Calculated properties

monoclinic B6 Fe3 Y4 in #12 / r2SCAN / mean phonon frequency (Y): 162 cm-1 / mean phonon frequency (Fe): 194 cm-1 / mean phonon frequency (B): 609 cm-1
monoclinic Nb2 O6 Sn1 in #15 / r2SCAN / mean phonon frequency (Sn): 114 cm-1 / mean phonon frequency (Nb): 250 cm-1 / mean phonon frequency (O): 417 cm-1
rhombohedral S2 Tb1 Tl1 in #166 / r2SCAN+rVV10 / mean phonon frequency (Tl): 44 cm-1 / mean phonon frequency (Tb): 108 cm-1 / mean phonon frequency (S): 215 cm-1
monoclinic Li1 Rh1 S4 in #14 / r2SCAN / mean phonon frequency (Li): 347 cm-1 / mean phonon frequency (Rh): 188 cm-1 / mean phonon frequency (S): 284 cm-1